Calculated properties

According to r2SCAN+rVV10, the 197Au Mössbauer spectrum of AgAuBr3 (P-1) has an Au Mössbauer ΔE_Q of -1.08 mm/s, a V_zz at the Au nucleus of -9.48 ×10²¹ V/m² and an asymmetry parameter of the electric field gradient at Au of 0.68.

At the r2SCAN+rVV10 level, InPuBr5 (P-1, triclinic) shows an absolute local spin moment on In including SOC of 0.24 μ_B and an absolute local spin moment on Pu including SOC of 4.66 μ_B.

According to hybrid DFT (HSE06), a disordered solid solution of (As0.3665Sb0.6335)2Te3 (R-3m, rhombohedral) has an E_c(k ≈ (0, 0.1, 1.18)) − E_VBM of 0.53 eV, a gap from the valence-band maximum to the conduction-band edge at zone-boundary k = (0.5, 0, 0.5) of 0.68 eV, an E_c(k ≈ (0.13, 0.13, 0)) − E_VBM of 0.68 eV, an E_c(k ≈ (0.07, 0.07, 0)) − E_VBM of 0.77 eV, an E_c(k ≈ (0.23, 0, 0.8)) − E_VBM of 0.82 eV and a gap from the valence-band maximum to the conduction-band edge at zone-boundary k = (0, 0.5, 1) of 0.86 eV.

According to DFT (r2SCAN), La2Pt3Zn6 (P-62m, hexagonal) has a V_zz at the La nucleus of 0.77 ×10²¹ V/m², a magnitude of the La quadrupole coupling constant of 3.83 MHz, a highest nuclear quadrupole resonance frequency of lanthanum of 0.821 MHz, a V_zz at the Pt nucleus of -26.9 ×10²¹ V/m² and an asymmetry parameter of the electric field gradient at Pt of 0.55.

According to r2SCAN with spin–orbit coupling, Co2NiPdN (P4/mmm, tetragonal) has a local orbital moment on Co for spin quantisation along the c axis of 0.038 μ_B and a local orbital moment on Pd for spin quantisation along the c axis of 0.023 μ_B.

According to DFT (r2SCAN), SrPtSbO6 (P312, trigonal) has a B/G ratio of 2.82.

According to r2SCAN with spin–orbit coupling, Ti3Fe2Ga3 (P-62m, hexagonal) has a MAE density of 0.0016 MJ/m³ and a magneto-crystalline anisotropy energy E_MCA of 0.0006 meV per magnetic atom.

At the DFT (r2SCAN) level, LaPt4Au (F-43m, cubic) shows a V_zz at the Pt nucleus of -18.4 ×10²¹ V/m², an asymmetry parameter of the electric field gradient at Pt of 0.00 and a V_zz at the Au nucleus of 0.00 ×10²¹ V/m².

According to DFT (r2SCAN), CaAuCdIn (Cmc21) has a V_zz at the Au nucleus of 16.4 ×10²¹ V/m² and an asymmetry parameter of the electric field gradient at Au of 0.09.

At the DFT (r2SCAN) level, the 197Au Mössbauer spectrum of Mg2AgAuGa (P21/m) shows an Au Mössbauer ΔE_Q of 1.21 mm/s, a V_zz at the Au nucleus of 11.4 ×10²¹ V/m² and an asymmetry parameter of the electric field gradient at Au of 0.11.

According to r2SCAN with HSE06 band edges, Fe on In's site in bixbyite In2O3 (Ia-3) (site 8a at 0 0 0, in the growth that favours it most) has a defect formation energy with E_F halfway between the VBM and CBM of 0.52 eV.

According to r2SCAN+rVV10, Ba2RhIrSi2 (P-4m2) has a resistivity–mean free path product along the worst axis of 71.7 ×10⁻¹⁶ Ω m².

According to r2SCAN+rVV10, orthorhombic perovskite BaTiO3(100) on top of orthorhombic BaZnOS(010) has an interface dipole Δ of 0.37 eV.

At the r2SCAN with HSE06 band edges level, a Ge antisite on the Cd site (GeCd) in cadmium germanium nitride (CdGeN2) (Pna21, orthorhombic) (remark: further charges may be stable) shows a double donor level (2+/1+) above E_v of 2.19 eV.

According to DFT (r2SCAN), YPt2GaAl (I-4m2, tetragonal) has a V_zz at the Pt nucleus of -16.4 ×10²¹ V/m² and an asymmetry parameter of the electric field gradient at Pt of 0.12.

According to DFT (r2SCAN), Sc2Mn3Ir (C2/m, monoclinic) has a resistivity–mean free path product along the worst axis of 22.4 ×10⁻¹⁶ Ω m².